Within r2SCAN, wolframite-type ScTaO4 (P2/c) (at 300 K) is found to have a lattice thermal conductivity (κl) along [100] of 9.7 W/(m·K), a b-direction phonon thermal conductivity kph of 6.8 W/(m·K) and a lattice thermal conductivity along [001] of 12 W/(m·K).

BaO8Se2Zn (R-3, no. 148) (T = 300 K) was studied in r2SCAN, where its κL equals 2.0 W/(m·K), its lattice thermal conductivity κl in the absence of isotopic disorder equals 2.0 W/(m·K), its lattice thermal conductivity at a grain size of 100 nm equals 1.7 W/(m·K), its lattice thermal diffusivity equals 0.88 mm²/s, its volumetric heat capacity at constant volume equals 2.25 MJ/(m³ K) and its anharmonic phonon line width in % of frequency (heat-capacity-weighted average) equals 3.3.

Within r²SCAN+U, Ba2FMnO3 (P4/nmm, no. 129) (T = 300 K) is found to have a κL of 3.3 W/(m·K), a lattice thermal conductivity κl in the absence of isotopic disorder of 3.3 W/(m·K), a lattice thermal conductivity at a grain size of 100 nm of 2.7 W/(m·K), a lattice thermal diffusivity of 1.4 mm²/s, a volumetric heat capacity at constant volume of 2.34 MJ/(m³ K) and an anharmonic phonon line width in % of frequency (heat-capacity-weighted average) of 3.7.

BaMg2Si2Sr (P4mm, no. 99) (T = 600 K) was studied in r2SCAN (remark: metallic, and in good metals electrons carry most of the heat; the lattice part leaves out scattering by electrons, so may be too high), where its κL equals 1.8 W/(m·K), its lattice thermal conductivity κl in the absence of isotopic disorder equals 1.8 W/(m·K), its lattice thermal conductivity at a grain size of 100 nm equals 1.4 W/(m·K), its lattice thermal diffusivity equals 1.2 mm²/s, its volumetric heat capacity at constant volume equals 1.50 MJ/(m³ K) and its anharmonic phonon line width in % of frequency (heat-capacity-weighted average) equals 3.8.

Within r2SCAN, Sr2CaO3 (Fddd) (at 600 K) is found to have a κL of 3.1 W/(m·K), a lattice thermal conductivity κl in the absence of isotopic disorder of 3.1 W/(m·K), a lattice thermal conductivity at a grain size of 100 nm of 2.2 W/(m·K), a lattice thermal diffusivity of 1.3 mm²/s, a volumetric heat capacity at constant volume of 2.50 MJ/(m³ K) and an anharmonic phonon line width in % of frequency (heat-capacity-weighted average) of 6.9.

brookite (titanium(IV) oxide) (T = 300 K) was studied in r2SCAN, where its lattice thermal conductivity (κl) along [100] equals 5.3 W/(m·K), its b-direction phonon thermal conductivity kph equals 5.2 W/(m·K) and its lattice thermal conductivity along [001] equals 6.0 W/(m·K). In experiments on TiO2 (rutile, P42/mnm), the thermal conductivity is 9 W/(m K) (in the basal plane, 273 K) and the thermal conductivity is 12.6 W/(m K) (single crystal, along c, 313 K).

AuCsSe3 (C2/c, no. 15) (T = 300 K) was studied in r²SCAN+rVV10, where its κL equals 0.55 W/(m·K), its lattice thermal conductivity κl in the absence of isotopic disorder equals 0.55 W/(m·K), its lattice thermal conductivity at a grain size of 100 nm equals 0.49 W/(m·K), its lattice thermal diffusivity equals 0.43 mm²/s, its volumetric heat capacity at constant volume equals 1.29 MJ/(m³ K) and its anharmonic phonon line width in % of frequency (heat-capacity-weighted average) equals 4.3.

Al2S4Te (I4/m, no. 87) (T = 300 K) was studied in r2SCAN, where its lattice thermal conductivity (κl) along [100] equals 5.5 W/(m·K), its b-direction phonon thermal conductivity kph equals 5.5 W/(m·K) and its lattice thermal conductivity along [001] equals 8.8 W/(m·K).